Compound & System & Functional & Remark & Segregation energy from a substitutional site in bulk NiAl (negative if bound) [eV] \\
\hline
substitutional Ti at the Al site of the Σ5 (210)[001] symmetric tilt grain boundary in CsCl-type NiAl & Al substitutional site, 1.9 Å off the boundary plane, 1 solute/0.73 nm² & r2SCAN & not checked against measurements & -0.32 \\